Calculated properties

BaMg3Te4 (space group Pm-3m) by HSE06 hybrid DFT (remark: doubtful: the cell and its end members may not have kept one structure) => ΔE_mix vs. Fm-3m BaTe and Fm-3m MgTe 239.9 meV per atom
BaMgTe2 (space group P4/mmm) by PET-OMAD-S (machine-learned potential) (remark: doubtful: the cell and its end members may not have kept one structure) => ΔE_mix vs. Fm-3m BaTe and Fm-3m MgTe 223.4 meV per atom